DFT results

According to PBEsol on HSE06 geometries, the B(Ga)–Mg(Ga) center in wurtzite GaN (charge 0, spin 1/2, about C1 symmetry, nucleus: Ga with 4 N at 1.88 to 1.95 Å, 1.94 Å from the atom with the most spin) (remark: the isotropic part lacks core polarization) has a ⁶⁹Ga isotropic hyperfine coupling of -78.0 MHz and a dipolar hyperfine coupling T(⁶⁹Ga) (A∥ = A_iso + 2T) of 2.77 MHz.
According to r2SCAN on HSE06 geometries, the Hf(Ga)–V(Ga) center in beta-Ga2O3 (charge -1, spin 1/2, on the Ga site with 4 O at a mean 1.84 Å and the Ga site with 4 O at a mean 1.84 Å, about Cs symmetry, nucleus: Ga with 4 O at 1.83 to 1.86 Å, 3.27 Å from the atom with the most spin, mean of 2 alike) (remark: this charge is never the stable one; the isotropic part lacks core polarization; in a test radical the isotropic part was over 25% off the all-electron value) has a ⁶⁹Ga isotropic hyperfine coupling of -4.28 MHz and a dipolar hyperfine coupling T(⁶⁹Ga) (A∥ = A_iso + 2T) of 0.40 MHz.
At the r2SCAN on HSE06 geometries level, C on As's site next to Ga on As's site in zinc-blende GaAs (space group F-43m) (charge 0, spin 1/2, about Cs symmetry, nucleus: Ga with 4 As at 2.45 to 2.46 Å, 6.17 Å from the atom with the most spin, mean of 2 alike) (remark: probably depends on the cell's size; the isotropic part lacks core polarization; in a test radical the isotropic part was over 25% off the all-electron value) shows a ⁶⁹Ga isotropic hyperfine coupling of 15.8 MHz and a dipolar hyperfine coupling T(⁶⁹Ga) (A∥ = A_iso + 2T) of 6.28 MHz.